First-principles data

Within r2SCAN, CaSnO3 in Pnma is found to have a dNN(Sn–O) of 2.06 Å and a dNN(Ca–O) of 2.32 Å. PrI2Cl in Cmcm was studied in r2SCAN+rVV10, where its dNN(Pr–Cl) equals 2.79 Å and its dNN(Pr–I) equals 3.28 Å. orthorhombic HfCoP in Pnma, #62 was studied in r2SCAN, where its dNN(Co–P) equals 2.28 Å and its dNN(Hf–P) equals 2.63 Å. BaTi2O5 in C2 was studied in r2SCAN, where its dNN(Ti–O) equals 1.72 Å and its dNN(Ba–O) equals 2.68 Å. Within r2SCAN, tetragonal Sc4Pd3Zn in P4/mmm, #123 is found to have a dNN(Sc–Pd) of 2.85 Å and a dNN(Sc–Zn) of 2.88 Å. Within r2SCAN+rVV10, chalcopyrite-ordered In0.5Ga0.5As is found to have a dNN(Ga–As) of 2.45 Å and a dNN(In–As) of 2.63 Å. rhombohedral ordered Ta0.25Nb0.75S2 in R-3m, #166 was studied in r2SCAN+rVV10, where its dNN(Ta–S) equals 2.46 Å and its dNN(Nb–S) equals 2.48 Å. Within r2SCAN, orthorhombic La2ZrS5 in Pnma, #62 is found to have a dNN(Zr–S) of 2.57 Å and a dNN(La–S) of 2.91 Å.